Relaxed structures from a DFT study of SiMe3Cl adsorbed on bare Nb(110)

They can include metastable forms and reference structures, such as a clean host or a free molecule. Learned potentials proposed many of the starting structures, and made any amorphous part.

A slab (C3ClH9Nb64Si), relaxed in r2SCAN+rVV10 with the first 32 atoms held:
78
Lattice="11.4108 0 0 -3.8036 10.7582 0 0 0 28" pbc="T T F"
Nb 0.951 1.345 5
Nb 3.804 1.345 5
Nb 6.656 1.345 5
Nb 9.509 1.345 5
Nb 0 4.034 5
Nb 2.853 4.034 5
Nb 5.705 4.034 5
Nb 8.558 4.034 5
Nb -0.951 6.724 5
Nb 1.902 6.724 5
Nb 4.755 6.724 5
Nb 7.607 6.724 5
Nb -1.902 9.413 5
Nb 0.951 9.413 5
Nb 3.804 9.413 5
Nb 6.656 9.413 5
Nb 0 0 7.329
Nb 2.853 0 7.329
Nb 5.705 0 7.329
Nb 8.558 0 7.329
Nb -0.951 2.689 7.329
Nb 1.902 2.689 7.329
Nb 4.755 2.689 7.329
Nb 7.607 2.689 7.329
Nb -1.902 5.379 7.329
Nb 0.951 5.379 7.329
Nb 3.804 5.379 7.329
Nb 6.656 5.379 7.329
Nb -2.853 8.069 7.329
Nb 0 8.069 7.329
Nb 2.853 8.069 7.329
Nb 5.705 8.069 7.329
Nb 0.953 1.343 9.648
Nb 9.512 1.339 9.646
Nb 3.793 1.351 9.65
Nb 0.007 4.033 9.647
Nb 2.856 4.026 9.648
Nb -1.91 9.421 9.65
Nb 6.669 9.415 9.644
Nb 6.654 1.348 9.656
Nb 5.712 4.032 9.668
Nb 8.576 4.022 9.653
Nb -0.954 6.724 9.655
Nb 1.893 6.734 9.685
Nb 4.767 6.715 9.722
Nb 7.612 6.718 9.669
Nb 0.935 9.424 9.655
Nb 3.793 9.419 9.685
Nb 2.809 0.032 11.902
Nb 5.675 0.015 11.899
Nb 8.527 0.036 11.88
Nb -0.933 2.674 11.899
Nb 1.907 2.693 11.902
Nb 4.733 2.701 11.899
Nb 7.65 2.66 11.901
Nb -1.854 5.348 11.902
Nb 3.829 5.292 11.925
Nb 6.741 5.32 11.899
Nb 0.911 5.392 11.887
Nb -0.022 8.085 11.898
Nb 2.761 8.138 11.92
Nb 5.799 8.071 11.932
Nb 8.544 8.086 11.9
Nb 7.61 10.746 11.9
Cl 4.248 7.178 13.97
H 3.739 10.375 15.06
H 1.332 8.488 15.195
H 5.333 9.839 15.615
H 1.511 6.837 15.802
C 4.263 9.805 15.833
Si 3.642 8.07 15.917
C 1.809 7.875 15.964
H 4.092 10.302 16.793
H 5.644 7.045 16.924
H 1.43 8.192 16.94
H 4.266 5.934 16.974
C 4.568 6.977 17.089
H 4.363 7.276 18.121

A slab (C3ClH9Nb64Si), relaxed in r2SCAN+rVV10 with the first 32 atoms held:
78
Lattice="11.4108 0 0 -3.8036 10.7582 0 0 0 28" pbc="T T F"
Nb 0.951 1.345 5
Nb 3.804 1.345 5
Nb 6.656 1.345 5
Nb 9.509 1.345 5
Nb 0 4.034 5
Nb 2.853 4.034 5
Nb 5.705 4.034 5
Nb 8.558 4.034 5
Nb -0.951 6.724 5
Nb 1.902 6.724 5
Nb 4.755 6.724 5
Nb 7.607 6.724 5
Nb -1.902 9.413 5
Nb 0.951 9.413 5
Nb 3.804 9.413 5
Nb 6.656 9.413 5
Nb 0 0 7.329
Nb 2.853 0 7.329
Nb 5.705 0 7.329
Nb 8.558 0 7.329
Nb -0.951 2.689 7.329
Nb 1.902 2.689 7.329
Nb 4.755 2.689 7.329
Nb 7.607 2.689 7.329
Nb -1.902 5.379 7.329
Nb 0.951 5.379 7.329
Nb 3.804 5.379 7.329
Nb 6.656 5.379 7.329
Nb -2.853 8.069 7.329
Nb 0 8.069 7.329
Nb 2.853 8.069 7.329
Nb 5.705 8.069 7.329
Nb 0.953 1.343 9.648
Nb 9.513 1.338 9.646
Nb 3.793 1.351 9.65
Nb 0.007 4.032 9.646
Nb 2.855 4.024 9.645
Nb -1.91 9.421 9.65
Nb 6.668 9.416 9.643
Nb 6.654 1.347 9.656
Nb 5.712 4.032 9.67
Nb 8.577 4.021 9.654
Nb -0.954 6.724 9.655
Nb 1.893 6.732 9.684
Nb 4.767 6.715 9.722
Nb 7.612 6.718 9.67
Nb 0.934 9.424 9.656
Nb 3.794 9.419 9.684
Nb 2.81 0.03 11.902
Nb 5.676 0.014 11.899
Nb 8.53 0.033 11.883
Nb -0.931 2.674 11.899
Nb 1.908 2.692 11.903
Nb 4.733 2.699 11.9
Nb 7.65 2.658 11.902
Nb -1.856 5.347 11.902
Nb 3.825 5.289 11.929
Nb 6.743 5.317 11.9
Nb 0.912 5.392 11.886
Nb -0.023 8.086 11.899
Nb 2.761 8.134 11.918
Nb 5.799 8.077 11.931
Nb 8.543 8.085 11.901
Nb 7.608 10.749 11.902
Cl 4.245 7.125 13.945
H 3.253 10.149 15.145
H 1.19 7.879 15.257
H 4.921 9.867 15.662
H 1.66 6.266 15.809
Si 3.551 7.84 15.936
C 3.875 9.654 15.896
C 1.779 7.335 16
H 5.72 7.119 16.85
H 4.535 5.806 16.919
H 3.646 10.091 16.873
C 4.674 6.88 17.05
H 1.369 7.554 16.991
H 4.464 7.125 18.095

A slab (C3ClH9Nb64Si), relaxed in r2SCAN+rVV10 with the first 32 atoms held:
78
Lattice="11.4108 0 0 -3.8036 10.7582 0 0 0 28" pbc="T T F"
Nb 0.951 1.345 5
Nb 3.804 1.345 5
Nb 6.656 1.345 5
Nb 9.509 1.345 5
Nb 0 4.034 5
Nb 2.853 4.034 5
Nb 5.705 4.034 5
Nb 8.558 4.034 5
Nb -0.951 6.724 5
Nb 1.902 6.724 5
Nb 4.755 6.724 5
Nb 7.607 6.724 5
Nb -1.902 9.413 5
Nb 0.951 9.413 5
Nb 3.804 9.413 5
Nb 6.656 9.413 5
Nb 0 0 7.329
Nb 2.853 0 7.329
Nb 5.705 0 7.329
Nb 8.558 0 7.329
Nb -0.951 2.689 7.329
Nb 1.902 2.689 7.329
Nb 4.755 2.689 7.329
Nb 7.607 2.689 7.329
Nb -1.902 5.379 7.329
Nb 0.951 5.379 7.329
Nb 3.804 5.379 7.329
Nb 6.656 5.379 7.329
Nb -2.853 8.069 7.329
Nb 0 8.069 7.329
Nb 2.853 8.069 7.329
Nb 5.705 8.069 7.329
Nb 0.954 1.343 9.648
Nb 9.513 1.339 9.646
Nb 3.794 1.35 9.65
Nb 0.007 4.034 9.646
Nb 2.855 4.023 9.643
Nb -1.911 9.422 9.65
Nb 6.667 9.415 9.646
Nb 6.655 1.347 9.656
Nb 5.713 4.032 9.67
Nb 8.577 4.021 9.653
Nb -0.954 6.725 9.656
Nb 1.894 6.732 9.684
Nb 4.768 6.715 9.722
Nb 7.612 6.718 9.669
Nb 0.935 9.425 9.656
Nb 3.793 9.419 9.685
Nb 2.81 0.031 11.902
Nb 5.682 0.015 11.898
Nb 8.534 0.033 11.885
Nb -0.929 2.678 11.899
Nb 1.913 2.692 11.901
Nb 4.734 2.699 11.901
Nb 7.653 2.656 11.902
Nb -1.858 5.349 11.902
Nb 3.831 5.29 11.932
Nb 6.744 5.319 11.9
Nb 0.91 5.396 11.882
Nb -0.023 8.091 11.9
Nb 2.759 8.132 11.92
Nb 5.798 8.079 11.927
Nb 8.542 8.085 11.9
Nb 7.608 10.753 11.903
Cl 4.194 7.063 13.956
H 1.065 6.476 15.141
H 1.992 9.396 15.186
H 2.138 5.183 15.698
H 3.622 9.811 15.73
C 1.798 6.201 15.904
Si 3.207 7.391 15.926
C 2.756 9.178 15.936
H 4.906 5.908 16.922
H 1.296 6.206 16.876
H 5.449 7.593 16.925
H 2.361 9.449 16.92
C 4.587 6.941 17.074
H 4.258 7.045 18.111

A slab (C3ClH9Nb64Si), relaxed in r2SCAN+rVV10 with the first 32 atoms held:
78
Lattice="11.4108 0 0 -3.8036 10.7582 0 0 0 28" pbc="T T F"
Nb 0.951 1.345 5
Nb 3.804 1.345 5
Nb 6.656 1.345 5
Nb 9.509 1.345 5
Nb 0 4.034 5
Nb 2.853 4.034 5
Nb 5.705 4.034 5
Nb 8.558 4.034 5
Nb -0.951 6.724 5
Nb 1.902 6.724 5
Nb 4.755 6.724 5
Nb 7.607 6.724 5
Nb -1.902 9.413 5
Nb 0.951 9.413 5
Nb 3.804 9.413 5
Nb 6.656 9.413 5
Nb 0 0 7.329
Nb 2.853 0 7.329
Nb 5.705 0 7.329
Nb 8.558 0 7.329
Nb -0.951 2.689 7.329
Nb 1.902 2.689 7.329
Nb 4.755 2.689 7.329
Nb 7.607 2.689 7.329
Nb -1.902 5.379 7.329
Nb 0.951 5.379 7.329
Nb 3.804 5.379 7.329
Nb 6.656 5.379 7.329
Nb -2.853 8.069 7.329
Nb 0 8.069 7.329
Nb 2.853 8.069 7.329
Nb 5.705 8.069 7.329
Nb 6.666 1.339 9.65
Nb 9.507 1.346 9.648
Nb 0.947 1.35 9.646
Nb -0.01 4.034 9.647
Nb 8.568 4.026 9.65
Nb 3.801 9.425 9.644
Nb 6.649 9.414 9.646
Nb 3.804 1.342 9.655
Nb 2.864 4.029 9.685
Nb 5.721 4.022 9.655
Nb -0.955 6.729 9.669
Nb 1.889 6.733 9.722
Nb 4.763 6.716 9.684
Nb 7.611 6.723 9.655
Nb -1.92 9.426 9.654
Nb 0.944 9.416 9.67
Nb 2.807 0.034 11.902
Nb 11.39 0.012 11.899
Nb -0.951 2.695 11.902
Nb 1.927 2.656 11.886
Nb 4.778 2.674 11.899
Nb 7.65 2.659 11.902
Nb 3.898 5.315 11.919
Nb -1.885 5.362 11.899
Nb 0.859 5.372 11.926
Nb 6.68 5.356 11.898
Nb -0.086 8.129 11.9
Nb 5.748 8.052 11.881
Nb 8.515 8.098 11.901
Nb 2.824 8.158 11.932
Nb 1.922 10.75 11.901
Nb 4.743 10.756 11.9
Cl 2.484 6.39 13.964
H 5.673 6.882 15.08
H 4.615 4.017 15.212
H 4.666 8.237 15.608
H 2.984 3.681 15.806
C 4.961 7.212 15.842
Si 3.502 6.088 15.921
C 3.878 4.284 15.973
H 5.475 7.214 16.808
H 1.894 7.677 16.9
H 4.289 4.024 16.954
H 1.275 6.02 16.977
C 2.169 6.637 17.082
H 2.518 6.555 18.115

A slab (C3ClH9Nb64Si), relaxed in r2SCAN+rVV10 with the first 32 atoms held:
78
Lattice="11.4108 0 0 -3.8036 10.7582 0 0 0 28" pbc="T T F"
Nb 0.951 1.345 5
Nb 3.804 1.345 5
Nb 6.656 1.345 5
Nb 9.509 1.345 5
Nb 0 4.034 5
Nb 2.853 4.034 5
Nb 5.705 4.034 5
Nb 8.558 4.034 5
Nb -0.951 6.724 5
Nb 1.902 6.724 5
Nb 4.755 6.724 5
Nb 7.607 6.724 5
Nb -1.902 9.413 5
Nb 0.951 9.413 5
Nb 3.804 9.413 5
Nb 6.656 9.413 5
Nb 0 0 7.329
Nb 2.853 0 7.329
Nb 5.705 0 7.329
Nb 8.558 0 7.329
Nb -0.951 2.689 7.329
Nb 1.902 2.689 7.329
Nb 4.755 2.689 7.329
Nb 7.607 2.689 7.329
Nb -1.902 5.379 7.329
Nb 0.951 5.379 7.329
Nb 3.804 5.379 7.329
Nb 6.656 5.379 7.329
Nb -2.853 8.069 7.329
Nb 0 8.069 7.329
Nb 2.853 8.069 7.329
Nb 5.705 8.069 7.329
Nb 9.516 1.331 9.621
Nb 7.581 6.737 9.632
Nb -1.906 9.422 9.645
Nb 0.957 9.405 9.646
Nb 3.81 9.412 9.626
Nb 6.658 9.414 9.624
Nb 3.808 1.339 9.665
Nb 6.676 1.338 9.662
Nb 0.954 1.355 9.655
Nb 0.007 4.045 9.725
Nb 2.855 4.021 9.721
Nb 5.683 4.036 9.695
Nb 8.546 4.041 9.678
Nb -0.964 6.73 9.675
Nb 1.916 6.724 9.659
Nb 4.734 6.721 9.655
Nb 0.013 0.008 11.874
Nb 2.885 0.002 11.882
Nb 7.696 2.643 11.862
Nb 10.412 2.639 11.947
Nb 1.961 2.666 11.945
Nb 6.599 5.424 11.856
Nb 9.395 5.456 11.931
Nb -0.045 8.104 11.875
Nb 2.843 8.097 11.871
Nb 5.673 8.081 11.868
Nb 8.5 8.1 11.89
Nb 1.975 10.68 11.89
Nb 4.819 10.727 11.895
Nb 4.801 2.619 11.991
Nb 0.947 5.46 11.967
Nb 3.768 5.394 12.082
Cl -0.479 4.357 13.771
H 5.836 2.167 13.876
Si 3.506 3.503 14.181
H 4.01 6.144 14.186
C 5.168 2.648 14.647
C 3.648 5.303 14.825
H 5.818 3.366 15.151
H 2.679 5.622 15.214
H 2.266 1.622 15.26
H 4.944 1.817 15.321
H 1.258 3.072 15.292
C 2.279 2.705 15.384
H 4.373 5.299 15.645
H 2.625 2.932 16.399

A slab (C3ClH9Nb64Si), relaxed in rev-vdW-DF2 with the first 32 atoms held:
78
Lattice="11.4062 0 0 -3.8021 10.7539 0 0 0 27.9888" pbc="T T F"
Nb 0.951 1.345 4.998
Nb 3.803 1.345 4.998
Nb 6.653 1.345 4.998
Nb 9.505 1.345 4.998
Nb 0 4.032 4.998
Nb 2.852 4.032 4.998
Nb 5.703 4.032 4.998
Nb 8.555 4.032 4.998
Nb -0.951 6.721 4.998
Nb 1.901 6.721 4.998
Nb 4.753 6.721 4.998
Nb 7.604 6.721 4.998
Nb -1.901 9.409 4.998
Nb 0.951 9.409 4.998
Nb 3.803 9.409 4.998
Nb 6.653 9.409 4.998
Nb 0 0 7.326
Nb 2.852 0 7.326
Nb 5.703 0 7.326
Nb 8.555 0 7.326
Nb -0.951 2.688 7.326
Nb 1.901 2.688 7.326
Nb 4.753 2.688 7.326
Nb 7.604 2.688 7.326
Nb -1.901 5.377 7.326
Nb 0.951 5.377 7.326
Nb 3.803 5.377 7.326
Nb 6.653 5.377 7.326
Nb -2.852 8.066 7.326
Nb 0 8.066 7.326
Nb 2.852 8.066 7.326
Nb 5.703 8.066 7.326
Nb 0.954 1.345 9.659
Nb 3.803 1.342 9.664
Nb 6.656 1.342 9.663
Nb 9.502 1.345 9.659
Nb -0.005 4.037 9.658
Nb 2.867 4.03 9.681
Nb 5.707 4.028 9.665
Nb 8.557 4.026 9.659
Nb -0.955 6.726 9.661
Nb 1.896 6.729 9.707
Nb 4.756 6.713 9.691
Nb 7.605 6.719 9.657
Nb -1.905 9.417 9.659
Nb 0.95 9.409 9.672
Nb 3.79 9.414 9.667
Nb 6.652 9.408 9.655
Nb 2.822 0.025 11.909
Nb 8.536 0.001 11.897
Nb 11.4 0.001 11.898
Nb -0.951 2.69 11.902
Nb 1.923 2.676 11.892
Nb 4.751 2.691 11.906
Nb 7.634 2.663 11.909
Nb -1.893 5.366 11.9
Nb 0.874 5.391 11.881
Nb 6.677 5.357 11.904
Nb 5.753 8.049 11.872
Nb -0.045 8.097 11.91
Nb 8.538 8.081 11.9
Nb 1.916 10.739 11.908
Nb 3.876 5.331 11.967
Nb 2.803 8.114 11.967
Cl 2.9 6.511 14.227
H 6.208 7.603 14.772
H 5.524 4.602 15.18
H 5.067 8.861 15.332
C 5.539 7.903 15.598
Si 4.279 6.591 15.964
C 4.962 4.867 16.089
H 4.161 4.125 16.224
H 6.17 8.065 16.489
H 5.647 4.799 16.95
H 2.634 8.03 17.136
C 3.099 7.052 17.331
H 2.302 6.304 17.439
H 3.641 7.117 18.288

A slab (C3ClH9Nb64Si), relaxed in vdW-DF2 with the first 32 atoms held:
78
Lattice="11.7131 0 0 -3.9044 11.0433 0 0 0 28.742" pbc="T T F"
Nb 0.976 1.381 5.133
Nb 3.905 1.381 5.133
Nb 6.832 1.381 5.133
Nb 9.761 1.381 5.133
Nb 0 4.141 5.133
Nb 2.929 4.141 5.133
Nb 5.856 4.141 5.133
Nb 8.785 4.141 5.133
Nb -0.976 6.902 5.133
Nb 1.952 6.902 5.133
Nb 4.881 6.902 5.133
Nb 7.809 6.902 5.133
Nb -1.952 9.662 5.133
Nb 0.976 9.662 5.133
Nb 3.905 9.662 5.133
Nb 6.832 9.662 5.133
Nb 0 0 7.523
Nb 2.929 0 7.523
Nb 5.856 0 7.523
Nb 8.785 0 7.523
Nb -0.976 2.76 7.523
Nb 1.952 2.76 7.523
Nb 4.881 2.76 7.523
Nb 7.809 2.76 7.523
Nb -1.952 5.521 7.523
Nb 0.976 5.521 7.523
Nb 3.905 5.521 7.523
Nb 6.832 5.521 7.523
Nb -2.929 8.283 7.523
Nb 0 8.283 7.523
Nb 2.929 8.283 7.523
Nb 5.856 8.283 7.523
Nb 0.976 1.38 9.916
Nb 3.909 1.38 9.919
Nb 6.831 1.384 9.921
Nb 9.759 1.382 9.92
Nb -0.003 4.146 9.919
Nb 2.934 4.148 9.943
Nb 5.85 4.144 9.932
Nb 8.78 4.141 9.921
Nb -0.973 6.902 9.921
Nb 1.957 6.897 9.932
Nb 4.877 6.896 9.93
Nb 7.809 6.899 9.915
Nb -1.951 9.662 9.92
Nb 0.977 9.659 9.921
Nb 3.901 9.663 9.915
Nb 6.832 9.662 9.915
Nb 5.858 0 12.212
Nb 8.784 0 12.209
Nb 4.898 2.742 12.203
Nb 7.828 2.748 12.221
Nb 1.949 2.755 12.173
Nb 10.729 2.762 12.211
Nb -1.953 5.523 12.212
Nb 0.95 5.533 12.203
Nb 6.843 5.519 12.197
Nb -0.019 8.296 12.221
Nb 2.921 8.293 12.194
Nb 5.854 8.276 12.178
Nb 8.783 8.282 12.21
Nb -0.974 11.037 12.211
Nb 7.807 11.04 12.204
Nb 3.909 5.525 12.336
Cl 3.624 5.177 15.244
H 4.165 8.595 15.414
H 6.707 6.734 15.459
C 6.414 6.366 16.447
C 3.885 8.222 16.403
H 6.757 5.333 16.54
H 2.795 8.243 16.477
Si 4.56 6.497 16.706
H 4.291 8.914 17.148
H 6.938 6.969 17.196
C 4.012 5.794 18.362
H 4.347 4.762 18.485
H 2.924 5.814 18.459
H 4.436 6.388 19.178

A slab (C3ClH9Nb64Si), relaxed in rev-vdW-DF2 with the first 32 atoms held:
78
Lattice="11.4062 0 0 -3.8021 10.7539 0 0 0 27.9888" pbc="T T F"
Nb 0.951 1.345 4.998
Nb 3.803 1.345 4.998
Nb 6.653 1.345 4.998
Nb 9.505 1.345 4.998
Nb 0 4.032 4.998
Nb 2.852 4.032 4.998
Nb 5.703 4.032 4.998
Nb 8.555 4.032 4.998
Nb -0.951 6.721 4.998
Nb 1.901 6.721 4.998
Nb 4.753 6.721 4.998
Nb 7.604 6.721 4.998
Nb -1.901 9.409 4.998
Nb 0.951 9.409 4.998
Nb 3.803 9.409 4.998
Nb 6.653 9.409 4.998
Nb 0 0 7.326
Nb 2.852 0 7.326
Nb 5.703 0 7.326
Nb 8.555 0 7.326
Nb -0.951 2.688 7.326
Nb 1.901 2.688 7.326
Nb 4.753 2.688 7.326
Nb 7.604 2.688 7.326
Nb -1.901 5.377 7.326
Nb 0.951 5.377 7.326
Nb 3.803 5.377 7.326
Nb 6.653 5.377 7.326
Nb -2.852 8.066 7.326
Nb 0 8.066 7.326
Nb 2.852 8.066 7.326
Nb 5.703 8.066 7.326
Nb 0.948 1.347 9.634
Nb 9.506 1.35 9.636
Nb -0.95 6.721 9.64
Nb 7.615 6.712 9.638
Nb -1.902 9.412 9.65
Nb 6.645 1.348 9.698
Nb 3.798 1.355 9.663
Nb 0.001 4.036 9.655
Nb 2.867 4.039 9.682
Nb 5.691 4.036 9.699
Nb 8.549 4.027 9.659
Nb 1.89 6.717 9.656
Nb 4.762 6.709 9.695
Nb 0.957 9.41 9.656
Nb 3.804 9.408 9.72
Nb 6.658 9.394 9.668
Nb 2.828 0.035 11.871
Nb 5.652 0.005 11.871
Nb 1.899 2.699 11.861
Nb 7.667 2.651 11.908
Nb 10.452 2.671 11.891
Nb -1.859 5.365 11.889
Nb 0.882 5.427 11.894
Nb 6.682 5.353 11.921
Nb -2.841 8.036 11.887
Nb 5.781 7.997 11.941
Nb -0.024 8.076 11.906
Nb -3.788 10.735 11.864
Nb 8.592 0.049 11.966
Nb 3.797 5.396 12.002
Nb 2.761 8.085 11.959
Nb 4.72 2.691 12.052
Cl 4.27 9.063 13.807
H 2.937 5.92 14.004
H 4.517 1.855 14.139
Si 5.198 4.461 14.171
C 3.664 5.477 14.747
C 4.929 2.661 14.806
H 7.537 4.512 15.143
H 6.84 6.151 15.107
H 5.88 2.27 15.195
C 6.612 5.09 15.284
H 4.013 6.345 15.328
H 3.028 4.839 15.381
H 4.192 2.703 15.625
H 6.287 4.976 16.333

A slab (C3ClH9Nb64Si), relaxed in vdW-DF2 with the first 32 atoms held:
78
Lattice="11.7131 0 0 -3.9044 11.0433 0 0 0 28.742" pbc="T T F"
Nb 0.976 1.381 5.133
Nb 3.905 1.381 5.133
Nb 6.832 1.381 5.133
Nb 9.761 1.381 5.133
Nb 0 4.141 5.133
Nb 2.929 4.141 5.133
Nb 5.856 4.141 5.133
Nb 8.785 4.141 5.133
Nb -0.976 6.902 5.133
Nb 1.952 6.902 5.133
Nb 4.881 6.902 5.133
Nb 7.809 6.902 5.133
Nb -1.952 9.662 5.133
Nb 0.976 9.662 5.133
Nb 3.905 9.662 5.133
Nb 6.832 9.662 5.133
Nb 0 0 7.523
Nb 2.929 0 7.523
Nb 5.856 0 7.523
Nb 8.785 0 7.523
Nb -0.976 2.76 7.523
Nb 1.952 2.76 7.523
Nb 4.881 2.76 7.523
Nb 7.809 2.76 7.523
Nb -1.952 5.521 7.523
Nb 0.976 5.521 7.523
Nb 3.905 5.521 7.523
Nb 6.832 5.521 7.523
Nb -2.929 8.283 7.523
Nb 0 8.283 7.523
Nb 2.929 8.283 7.523
Nb 5.856 8.283 7.523
Nb 0.974 1.381 9.894
Nb 3.892 1.395 9.907
Nb 6.83 1.38 9.945
Nb 9.768 1.383 9.896
Nb -0.006 4.145 9.915
Nb 2.936 4.148 9.916
Nb 8.781 4.139 9.922
Nb -0.974 6.9 9.902
Nb 1.942 6.9 9.897
Nb 4.895 6.89 9.949
Nb 7.816 6.891 9.907
Nb 6.842 9.645 9.927
Nb -1.95 9.662 9.912
Nb 0.981 9.666 9.92
Nb 5.851 4.142 9.957
Nb 3.907 9.661 9.987
Nb 2.908 0.044 12.192
Nb 5.777 0.044 12.172
Nb 7.879 2.713 12.198
Nb 10.728 2.743 12.204
Nb 1.944 2.77 12.183
Nb -1.92 5.51 12.191
Nb 3.927 5.499 12.241
Nb 0.959 5.559 12.193
Nb -2.917 8.247 12.195
Nb 0.013 8.277 12.208
Nb -3.877 11.027 12.172
Nb 8.811 0.059 12.278
Nb 4.829 2.798 12.296
Nb 6.828 5.521 12.295
Nb 5.958 8.212 12.252
Nb 2.847 8.263 12.267
Cl 4.388 9.29 14.189
Si 5.245 4.636 14.773
H 4.63 2.129 15.101
H 7.742 5.186 15.201
H 6.34 2.431 15.434
H 3.594 6.493 15.423
C 5.336 2.854 15.52
H 2.819 4.904 15.513
H 6.715 6.59 15.52
C 6.769 5.502 15.588
C 3.752 5.445 15.686
H 5.097 2.944 16.587
H 6.743 5.229 16.651
H 3.975 5.404 16.76
